Simulation summary

When cleavage of the W(NH₂)–F bond in gas-phase WF(NH₂) is calculated with r2SCAN-D4//ωB97X-D3(BJ) (remark: not checked against measurements; a ground state's spin is unsure), the ΔE_diss(0 K) is 6.12 eV.